{"formula": "Heusler TiNi2Al", "xc": "PBEsol+DMFT", "largest lasting magnetic moment of any d shell in the paramagnetic regime [Bohr magnetons]": 0.115, "largest instantaneous d-shell magnetic moment [Bohr magnetons]": 1.605, "ratio of the quasiparticle effective mass to the band mass": 1.288}
{"formula": "ZrV2N", "sg": "P4/nmm", "xc": "PBEsol+DMFT", "largest lasting magnetic moment of any d shell in the paramagnetic regime [Bohr magnetons]": 0.425, "largest instantaneous d-shell magnetic moment [Bohr magnetons]": 1.932, "ratio of the quasiparticle effective mass to the band mass": 1.351}
{"formula": "LiRhS2", "sg": "P-3m1", "xc": "PBEsol+DMFT", "largest lasting magnetic moment of any d shell in the paramagnetic regime [Bohr magnetons]": 0.014, "largest instantaneous d-shell magnetic moment [Bohr magnetons]": 1.161}
{"formula": "Hf2CoN", "sg": "Cmcm", "xc": "PBEsol+DMFT", "largest lasting magnetic moment of any d shell in the paramagnetic regime [Bohr magnetons]": 0.289, "largest instantaneous d-shell magnetic moment [Bohr magnetons]": 1.457, "ratio of the quasiparticle effective mass to the band mass": 1.294}